DFT results

HSE06 on r2SCAN+rVV10 geometries gives Si-Ce co-doped m-Hf0.5Zr0.5O2 (P21/c), 6.25 cat% Si and 6.25 cat% Ce (unstressed, disorder represented by a single Hf14Zr14Si2Ce2O64 quasirandom cell) (remark: not checked against measurements; the monoclinic phase is strongly distorted) a top of the occupied states relative to that of the polar Pca2_1 phase, anion-aligned of -0.07 eV and an anion-aligned conduction band edge, with the polar Pca21 phase's conduction band edge as zero of -0.15 eV. HSE06 on r2SCAN+rVV10 geometries predicts that cation-anion co-doped m-Hf0.5Zr0.5O2 (P21/c), Sc on 3.12% of cation sites, F on 1.56% of anion sites (unstressed, disorder represented by a single Zr16Hf15ScO63F quasirandom cell) (remark: not checked against measurements) has a top of the occupied states relative to that of the polar Pca2_1 phase, anion-aligned of 0.01 eV and an anion-aligned conduction band edge, with the polar Pca21 phase's conduction band edge as zero of -0.27 eV. HSE06 on r2SCAN+rVV10 geometries predicts that monoclinic (P21/c) Hf0.25Zr0.75O2 with Mg on 6.25% of the cation sites and compensating vacancies on 3.12% of the O sites (stress-free, one quasi-random Zr23Hf7Mg2O62 cell) (remark: not checked against measurements) has a top of the occupied states relative to that of the polar Pca2_1 phase, anion-aligned of -0.05 eV and an anion-aligned conduction band edge, with the polar Pca21 phase's conduction band edge as zero of -0.20 eV. HSE06 on r2SCAN+rVV10 geometries gives antipolar orthorhombic (Pbca) Hf0.5Zr0.5O2 with Al on 6.25% of the cation sites, Gd on 6.25% of the cation sites and compensating vacancies on 3.12% of the O sites (stress-free, one quasi-random Hf14Zr14Al2Gd2O62 cell) (remark: not checked against measurements; 4f levels left out) a top of the occupied states relative to that of the polar Pca2_1 phase, anion-aligned of -0.01 eV and an anion-aligned conduction band edge, with the polar Pca21 phase's conduction band edge as zero of 0.32 eV. HSE06 on r2SCAN+rVV10 geometries gives Ga/P-codoped Hf0.5Zr0.5O2 in the antipolar Pbca phase, 6.25 cation% Ga and 6.25 cation% P (unstressed, disorder represented by a single Hf14Zr14Ga2P2O64 quasirandom cell) (remark: not checked against measurements) a top of the occupied states relative to that of the polar Pca2_1 phase, anion-aligned of 0.16 eV and an anion-aligned conduction band edge, with the polar Pca21 phase's conduction band edge as zero of -0.22 eV. HSE06 on r2SCAN+rVV10 geometries predicts that vacancy-compensated Ga-doped Hf0.75Zr0.25O2 in the antipolar Pbca structure, 6.25% Ga on cation sites, 1.56% V_O on O sites (unstressed, disorder represented by a single Hf23Zr7Ga2O63 quasirandom cell) (remark: not checked against measurements) has a top of the occupied states relative to that of the polar Pca2_1 phase, anion-aligned of 0.01 eV and an anion-aligned conduction band edge, with the polar Pca21 phase's conduction band edge as zero of 0.06 eV. HSE06 on r2SCAN+rVV10 geometries predicts that t-phase HfO2 (space group P42/nmc) with 3.12 cation% Sr and 6.25 cation% Ta (unstressed, disorder represented by a single Hf29Ta2SrO64 quasirandom cell) (remark: not checked against measurements; the tetragonal cell is distorted, and is tetragonal only on average) has a top of the occupied states relative to that of the polar Pca2_1 phase, anion-aligned of -0.08 eV and an anion-aligned conduction band edge, with the polar Pca21 phase's conduction band edge as zero of 0.07 eV. HSE06 on r2SCAN+rVV10 geometries gives tetragonal (P42/nmc) ZrO2 with N on 1.56% of the anion sites and Cl on 1.56% of the anion sites (stress-free, Zr32O62NCl cell) (remark: not checked against measurements) a top of the occupied states relative to that of the polar Pca2_1 phase, anion-aligned of -0.05 eV and an anion-aligned conduction band edge, with the polar Pca21 phase's conduction band edge as zero of 0.16 eV. HSE06 on r2SCAN+rVV10 geometries predicts that antipolar orthorhombic HfO2 (space group Pbca) in which gadolinium substitutes for 12.5% of the cations and fluorine for 6.25% of the anions (unstressed, disorder represented by a single Hf28Gd4O60F4 quasirandom cell) (remark: not checked against measurements; 4f levels left out) has a top of the occupied states relative to that of the polar Pca2_1 phase, anion-aligned of -0.06 eV and an anion-aligned conduction band edge, with the polar Pca21 phase's conduction band edge as zero of -0.10 eV. HSE06 on r2SCAN+rVV10 geometries predicts that scandium- and molybdenum-codoped HfO2, space group Pbcn (No. 60), cation-site fractions 6.25% Sc and 3.12% Mo (unstressed, disorder represented by a single Hf29Sc2MoO64 quasirandom cell) (remark: not checked against measurements) has a top of the occupied states relative to that of the polar Pca2_1 phase, anion-aligned of -0.36 eV and an anion-aligned conduction band edge, with the polar Pca21 phase's conduction band edge as zero of 0.14 eV. HSE06 on r2SCAN+rVV10 geometries gives monoclinic (P21/c) ZrO2 with Se on 1.56% of the anion sites (variable-cell relaxation to zero stress, Zr32O63Se supercell) (remark: not checked against measurements) a top of the occupied states relative to that of the polar Pca2_1 phase, anion-aligned of 0.04 eV and an anion-aligned conduction band edge, with the polar Pca21 phase's conduction band edge as zero of -0.15 eV. HSE06 on r2SCAN+rVV10 geometries predicts that HfO2 with the monoclinic P21/c structure, Li acceptors on 6.25% of the cation sublattice, O-site vacancies (4.69%) providing charge compensation (unstressed, disorder represented by a single Hf30Li2O61 quasirandom cell) (remark: not checked against measurements) has a top of the occupied states relative to that of the polar Pca2_1 phase, anion-aligned of 0.05 eV and an anion-aligned conduction band edge, with the polar Pca21 phase's conduction band edge as zero of -0.32 eV. HSE06 on r2SCAN+rVV10 geometries predicts that Al-P co-doped m-HfO2 (P21/c), 3.12 cat% Al and 3.12 cat% P (unstressed, disorder represented by a single Hf30AlPO64 quasirandom cell) (remark: not checked against measurements; a more distorted form of the stress-free polar phase is lower) has a top of the occupied states relative to that of the polar Pca2_1 phase, anion-aligned of 0.01 eV and an anion-aligned conduction band edge, with the polar Pca21 phase's conduction band edge as zero of -0.19 eV. HSE06 on r2SCAN+rVV10 geometries gives ZrO2:La,Sc (P21/c monoclinic), La on 6.25% and Sc on 6.25% of cation sites, compensating vacancies on 3.12% of O sites (unstressed, disorder represented by a single Zr28La2Sc2O62 quasirandom cell) (remark: not checked against measurements; a more distorted form of the stress-free polar phase is lower) a top of the occupied states relative to that of the polar Pca2_1 phase, anion-aligned of -0.12 eV and an anion-aligned conduction band edge, with the polar Pca21 phase's conduction band edge as zero of 0.27 eV. HSE06 on r2SCAN+rVV10 geometries predicts that tetragonal (P42/nmc) ZrO2 with Mg on 3.12% of the cation sites and W on 3.12% of the cation sites (stress-free, one quasi-random Zr30MgWO64 cell) (remark: not checked against measurements) has a top of the occupied states relative to that of the polar Pca2_1 phase, anion-aligned of -0.20 eV and an anion-aligned conduction band edge, with the polar Pca21 phase's conduction band edge as zero of 0.39 eV. HSE06 on r2SCAN+rVV10 geometries predicts that t-phase ZrO2 (space group P42/nmc) with 6.25 cation% La and 3.12 cation% Mo (unstressed, disorder represented by a single Zr29La2MoO64 quasirandom cell) (remark: not checked against measurements) has a top of the occupied states relative to that of the polar Pca2_1 phase, anion-aligned of -0.17 eV and an anion-aligned conduction band edge, with the polar Pca21 phase's conduction band edge as zero of 0.39 eV. HSE06 on r2SCAN+rVV10 geometries predicts that t-phase HfO2 (space group P42/nmc) with 6.25 cation% Y and 6.25 cation% P (unstressed, disorder represented by a single Hf28Y2P2O64 quasirandom cell) (remark: not checked against measurements; the tetragonal cell is distorted, and is tetragonal only on average) has a top of the occupied states relative to that of the polar Pca2_1 phase, anion-aligned of -0.17 eV and an anion-aligned conduction band edge, with the polar Pca21 phase's conduction band edge as zero of 0.13 eV. HSE06 on r2SCAN+rVV10 geometries predicts that Y-W co-doped m-ZrO2 (P21/c), 6.25 cat% Y and 3.12 cat% W (unstressed, disorder represented by a single Zr29Y2WO64 quasirandom cell) (remark: not checked against measurements) has a top of the occupied states relative to that of the polar Pca2_1 phase, anion-aligned of -0.02 eV and an anion-aligned conduction band edge, with the polar Pca21 phase's conduction band edge as zero of -0.08 eV.